Calculated properties

trigonal GaHgNaF6 [P-31c] / r²SCAN / mh* (ab plane): 12 m₀
triclinic Ta2Se3S6 [P-1] / r2SCAN+rVV10 shifted to the HSE06 gap / theoretical onset energy in excess of the band gap Eg: 0.24 eV / direct absorption edge (α = 10 μm⁻¹): 1.67 eV / α at 589 nm (direct transitions only): 29 per μm / ideal solar cell efficiency for a 0.5 μm thick absorber with direct absorption only: 26.0 %
monoclinic Sc4Se3S2 [C2/m] / HSE06 / theoretical energy gap: 0.0 eV
tetragonal Ga2PtCo [P4/mmm] / r²SCAN / real permittivity ε′ at 633 nm: 1.4 / imaginary permittivity ε″ at 633 nm: 13
triclinic FeNi4Li3O8 [P-1] / r2SCAN+U / hole effective mass at 13° from [110]: 1.0 m₀ / hole effective mass at 2° from [011]: 2.2 m₀ / hole effective mass at 13° from [101]: 2.6 m₀
La2NbO5 [I4/m] / r2SCAN + SOC / VB spin splitting: 0.00 meV / valence-band spin-splitting coefficient α: 0.00 eV Å / conduction band spin-splitting energy: 0.00 meV / k-linear conduction-band spin-splitting coefficient: 0.00 eV Å
cubic CuRh2V [Fm-3m] / r²SCAN / theoretical energy gap: 0.0 eV
trigonal Pd3P2S8 (palladium thiophosphate) [P-3m1] / r2SCAN+rVV10 shifted to the HSE06 gap / ordinary-ray index of refraction at a wavelength of 589 nm: 2.69 / RI at 589 nm (along c): 2.91
orthorhombic Fe2WP12 [Pbcn] / r²SCAN / average partial charge on tungsten by Bader partitioning: 1.09 e / average partial charge on iron by Bader partitioning: 0.33 e / average partial charge on phosphorus by Bader partitioning: -0.15 e
monoclinic GaBaSb3 [Cc] / r2SCAN+rVV10 shifted to the HSE06 gap / theoretical onset energy in excess of the band gap Eg: 0.13 eV / direct absorption edge (α = 10 μm⁻¹): 1.50 eV / α at 589 nm (direct transitions only): 47 per μm / ideal solar cell efficiency for a 0.5 μm thick absorber with direct absorption only: 29.4 %
orthorhombic Ni4Pr3Ge4 [Immm] / r²SCAN / volume-normalized absorption cross section of a small nanosphere in water (400–700 nm): 22 μm²/μm³ / volume-normalized absorption cross section of a small nanosphere in water (700–1350 nm): 5.8 μm²/μm³
monoclinic IrRuV2 [P2_1/m] / r²SCAN / mean atomic volume: 14 Å³/atom
tetragonal Rb2IF [P4/nmm] / r2SCAN+rVV10 / electron effective mass in the ab plane: 0.37 m₀ / effective electron mass in the c direction: 0.48 m₀
tetragonal Zr2Mg2BaO7 [I4/mmm] / r2SCAN + SOC / VB spin splitting: 0.00 meV / valence-band spin-splitting coefficient α: 0.00 eV Å / conduction band spin-splitting energy: 0.00 meV / k-linear conduction-band spin-splitting coefficient: 0.00 eV Å
tetragonal AuNbZr2 [P4/mmm] / r²SCAN / avg. Bader vol. (Zr): 16.2 Å³ / avg. Bader vol. (Nb): 21.9 Å³ / avg. Bader vol. (Au): 25.6 Å³
orthorhombic GaZn2Sc [Cmcm] / r²SCAN / unscreened plasma energy of the conduction electrons: 3.41 eV / minimum unscreened plasma energy over polarizations: 2.19 eV / ħω of the lowest plasmon: 13.66 eV / Q_LSP (−ε′/ε″) at 633 nm: 0.10 / solar absorptivity of the opaque material: 42 % / fraction of daylight transmitted by a 10-nm-thick film: 26 %